Simulation summary

With DFT-PBEsol, we obtain for randomly distributed substitutional Sb on Si sites in titanium disilicide (TiSi2) (space group Fddd) (defect-to-lattice-site ratio 2.9:100, corresponding to 4% of the silicon positions) a typical distance from Sb to the nearest Sb of 4.88 Å, a typical distance from Sb to the nearest Ti of 2.62 Å, a typical distance from Sb to the nearest Si of 2.66 Å, a typical distance from Ti to the nearest Ti of 3.17 Å, a typical distance from Ti to the nearest Si of 2.53 Å and a typical distance from Si to the nearest Si of 2.52 Å.